Simulation summary

When Cs4HfPbCl12 (R-3m) is calculated with rSCAN (remark: doubtful: it includes the strain energy of another functional's geometry), the energy of formation is -1.96 eV/atom.
We ran GLLB-SC on MgCdSiGeO6 (R3) (+0.75% biaxial strain in the (0001) plane) and found that its theoretical band gap is 4.91 eV.
As measured, unstrained GeO2 (rutile, P42/mnm) has a = 4.39, c = 2.86 Å and a density of 6.2777 g/cm³ (298 K, X-ray density). When argutite (GeO2) (-3% biaxial strain in the (001) plane) is calculated with PBE, the lattice constant a is 4.352 Å, the lattice constant c is 2.968 Å, the density is 6.183 g/cm³, the mean distance to the nearest neighbour is 1.878 Å, the shortest distance from Ge to its first shell of neighbours is 1.878 Å and the longest distance from Ge to its first shell of neighbours is 1.908 Å.
We ran PBE+D3 on Ag2In (Pmm2) (-1.2% biaxial strain in the (100) plane) (remark: doubtful) and found that its energy relative to the unstrained cell is 2.118 meV/atom.
When TaWRu (P3m1) is calculated with PBEsol (remark: doubtful: it includes the strain energy of another functional's geometry), the energy of formation is 0.17 eV/atom.
As measured, HGaO2 (orthorhombic, Pnma) has a density of 5.23 g/cm³ (298 K). We ran PBEsol on β-HGaO2 (Pmn21) and found that its density is 5.444 g/cm³, its mean distance to the nearest neighbour is 1.380 Å, its lattice constant a is 2.970 Å, its lattice constant b is 4.304 Å, its lattice constant c is 4.903 Å and its mean distance from the Ga site to its 6 nearest neighbours is 2.004 Å.
When CoPt2NiAl4 (Pm) is calculated with PBE, the density of states within about 0.2 eV of the Fermi level is 0.423 states/eV per atom.
When Ga3AlAs4 (Pmm2) (+1% biaxial strain in the (100) plane) is calculated with PBEsol, the mean electron mass is 0.04 m_e.
We ran PBEsol on MgHfO3 (Cmce) and found that its theoretical smallest direct gap is 3.447 eV.
When Ti3CuAl2 (P2/m) is calculated with EAM (force field) (remark: without LO-TO splitting), the top optical phonon is 315 cm-1.
We ran rev-vdW-DF2 on ZrSeTe (P3m1) and found that its density is 5.973 g/cm³, its mean distance to the nearest neighbour is 2.763 Å, its lattice constant a is 3.846 Å, its lattice constant c is 6.462 Å and its mean distance from the Zr site to its 6 nearest neighbours is 2.802 Å.
When In3P2As (Imm2) is calculated with r²SCAN, the hole mass (harmonic mean over directions) is 0.122 m_e.
We ran RPBE+D3 on GaBP2 (P-4m2) and found that its lowest optical phonon at the zone centre (negative if imaginary) is 166.9 cm⁻¹.
When SnSi2 (Fm-3m) is calculated with revPBE, the density of states within about 0.2 eV of the Fermi level is 0.573 states/eV per atom and the mean Fermi velocity is 11.36 10⁵ m/s.
When KAsO2 (Pbcm) (+1% biaxial strain in the (100) plane) is calculated with MACE-MPA-0 (machine-learned potential), the energy relative to the unstrained cell is 0.987 meV/atom and the mean in-plane stress, positive in tension is 0.791 GPa.
In the lab, SrMg (Pm-3m) shows a = 3.9 Å (CsCl type). We ran PBEsol on SrMg (Pm-3m) and found that its density is 2.633 g/cm³, its mean distance to the nearest neighbour is 3.579 Å, its lattice constant a is 4.133 Å and its mean distance from the Mg site to its 8 nearest neighbours is 3.579 Å.
We ran WC on ordered Sr0.5Ca0.5O (P-6m2) and found that its hole mass (harmonic mean over directions) is 0.798 m_e.
We ran HSE06@PBE on MgZn5O6 (P3m1) and found that its theoretical smallest direct gap is 2.897 eV.
We ran PET-OMat-S+D3(BJ) (machine-learned potential) on berndtite (SnS2) (P-3m1) (-2.4% biaxial strain in the (0001) plane) and found that its energy relative to the unstrained cell is 13.76 meV/atom and its mean in-plane stress, positive in tension is -3.947 GPa.
Experiment gives CaF2 (Fm-3m) a band gap of 12.1 eV (bulk). We ran PBE on fluorite CaF2 and found that its theoretical band gap is 7.14 eV.
When Sc2YInO6 (R3) (+0.5% biaxial strain in the (0001) plane) is calculated with r²SCAN, the energy relative to the unstrained cell is 0.576 meV/atom and the mean in-plane stress, positive in tension is 1.703 GPa.
We ran PBE on YScV2O6 (P-3m1) (no spin) and found that its volume is 11.9 Å³/atom.
We ran PBE+D3 on SrCaNCl (R3m) and found that its mean electronic relative permittivity is 4.670.
When LiCuBi2S6 (R3) is calculated with PBEsol, the density of states within about 0.2 eV of the Fermi level is 0.693 states/eV per atom.